DFT results

Formula, Space group, Case, Theory, Remark, Surface energy [J/m2]
YRuSn2, No. 63, "(001) face, 3.7 Å thick film", PBEsol, -, 1.4
Cs2VF4, No. 139, "(001) face, 7.3 Å thick film", HSE06, not the ground state, 0.1